First-principles data

WC gives rhombohedral Cr3 Mo1 Ru2 (space group R3̄m) (remark: doubtful: it includes the strain energy of another functional's geometry) a mixing energy relative to Cr₂Ru and Mo₂Ru in the Fd3̄m structure of 27.22 meV per atom.